First-principles data

compound  case  functional  remark  result
a 6-atom Au cluster on α-cristobalite SiO2(101) with 2.4 OSiMe3 and 2.4 OH per nm²  lowest form found, unreacted with the surface  HSE06+D3(BJ)//r²SCAN+rVV10  the same calculation in r2SCAN+rVV10 missed its lab check; may include a change of the surface itself; an atom lies within the surface  cohesive energy per atom of the adsorbed cluster, including its bonding to the surface, vs. free atoms (positive = bound) 2.16 eV; energy required to break up into separate 4- and 2-atom clusters on the surface 1.48 eV
a 4-atom Pt cluster on β-Si3N4(10-10) with 4.5 NH2 and 4.5 NH per nm²  lowest form found, unreacted with the surface  rev-vdW-DF2  the same calculation in r2SCAN+rVV10 missed its lab check; rests on an intact structure that is metastable against reacting with the surface; the program warned about an electronic state  cohesive energy per atom of the adsorbed cluster, including its bonding to the surface, vs. free atoms (positive = bound) 4.07 eV